Simulation summary

compound  symmetry  system  theory  density of states within about 0.2 eV of the Fermi level [states/eV per atom]
Al1 As1 Ga2 N2  Imm2  -  rMGGAC  0.058
Rh1 Sc3 (010)  Pnma  12.6 Å film  r²SCAN  1.191